MACE-MPA-0 (machine-learned potential) predicts that ScY2AlO6 (space group C2/m) has a ΔH_f of -3.51 eV per atom.
r²SCAN+rVV10 gives monoclinic Pb₂TeSe₄S₂ (space group #5) a density of 6.455 g/cm³, an average nearest-neighbor distance of 2.550 Å, an a of 7.341 Å, a b of 12.24 Å, a c lattice constant of 5.320 Å and a lattice angle β of the conventional cell of 97.03 °.